First-principles data

## YHf<sub>3</sub>N<sub>4</sub> (P6<sub>3</sub>/mmc, hexagonal), isolated Os solute atom
r2SCAN results
solution energy of Os relative to its pure element: 3.04 eV
Os dissolution enthalpy under solute-saturated conditions: 3.04 eV
misfit volume of Os: -2.8 Å³